Task: estimate the DFT (LDA) result for TaNbC2 in P-6m2.
Answer: near-Fermi-level density of states (DOS, window half-width ≈ 0.4 eV) 0.728 states/eV per atom

Task: estimate the rev-vdW-DF2 result for Cr2MoS6 in No. 12.
Answer: near-Fermi-level density of states (DOS, window half-width ≈ 0.2 eV) 0.530 states/eV per atom, spin polarization P close to the Fermi level 35.01 % and maximum local spin moment 1.400 μ_B

Task: estimate the DFT-PBE result for a sheet of 2H-WSSe in P63mc (3 layers) (remark: doubtful).
Answer: conduction band minimum below the vacuum level 3.3 eV

Q: What does DFT-PBEsol give for IrNi2Au in Pmmm?
A: The net magnetization is 0.2 μB per atom.

Task: estimate the DFT-PBEsol result for the (110) Heusler FeCo2In surface (d_slab = 4.2 Å).
Answer: surface energy 1.7 J m⁻²

Task: estimate the DFT-PBE result for the (001) Cd2P3Cl surface in No. 15 (d_slab = 15.1 Å).
Answer: average nearest-neighbour interatomic distance 2.412 Å, slab thickness d between the centres of the outermost atoms 14.17 Å and minimum interatomic distance 2.173 Å

Task: estimate the PET-OMat-S (machine-learned potential) result for the (11-20) Ga2NP surface in No. 156 (d_slab = 5.3 Å).
Answer: surface energy 0.6 J m⁻²

Q: What does DFT-PBE give for the V_Ga^0 defect in ScGaN2 in No. 166 (biaxially strained by +1% in the (0001) plane ({111} in cubic notation), cell of 28 atoms, elemental reference states)?
A: The formation energy is 5.0 eV.

Task: estimate the hybrid DFT (HSE06) result for Y2TaNbO8 in No. 1.
Answer: calculated electronic band gap 4.2 eV

Task: estimate the DFT (r2SCAN) result for Ti5SiN8 in I-4.
Answer: calculated largest eigenvalue gap in the neighborhood of the Fermi level 1.380 eV and calculated energy gap between occupied and unoccupied states 1.380 eV

Task: estimate the PET-OMat-S+D3(BJ) (machine-learned potential) result for the H_i^0 defect in β-Ge3N4 (28-atom supercell, N-rich conditions).
Answer: formation energy 0.5 eV

Task: estimate the DFT (r2SCAN) result for SiSe2 in No. 122 (remark: doubtful: it includes the strain energy of another functional's geometry).
Answer: E_f -0.5 eV/atom
Experimentally, SiSe2 (phase not stated) has a formation enthalpy of -177.6 kJ/mol (single crystal, 298.15 K, fluorine combustion calorimetry).

Q: What does SevenNet-0 (machine-learned potential) give for TiTa2Co9 in No. 156?
A: The compression modulus is 196 GPa.

Task: estimate the optB86b-vdW result for the Co_Cr defect in CrNbS4 in No. 187 (1 of 4 replaced) (remark: doubtful: the cells may be in different spin or electronic states, so their differences needn't come from the stated change).
Answer: near-Fermi-level density of states (DOS, window half-width ≈ 0.4 eV) 0.627 states/eV per atom, spin polarization P close to the Fermi level 17.74 %, net μ_spin per cell 2.912 μ_B and maximum local spin moment 1.151 μ_B

Q: What does DFT (LDA) give for MgZnSe2 in R3m (remark: doubtful: it includes the strain energy of another functional's geometry)?
A: The E_f is -0.9 eV/atom.

Task: estimate the DFT (LDA) result for the (11-20) surface of 4H-ZnS in P63mc (7.6 Å film).
Answer: valence band maximum below the vacuum level 6.2 eV
Experimentally, ZnS (phase not stated) has an ionisation energy of 7.5 eV (photothreshold).